{"formula": "CrTa₂Te₂Se₄", "sg": "Pc, #7", "xc": "r2SCAN+rVV10", "net magnetic moment μ [Bohr magnetons per atom]": 0.00}
{"formula": "Eu2RhSbO7", "sg": "Imma", "xc": "r²SCAN", "resistivity × MFP, worst axis [×10⁻¹⁶ Ω m²]": 152, "degree of transport spin polarisation [%]": 100}